Computed values

When Tl2SnSeTe (P21/m) is calculated with hybrid DFT (HSE06), the calculated minimum direct band gap is 0.942 eV and the median ħω of optical transitions is 2.949 eV. When BaSrHfS4 (Cmmm) (-0.5% biaxial strain in the (001) plane) is calculated with M08-HX, the calculated minimum direct band gap is 3.919 eV.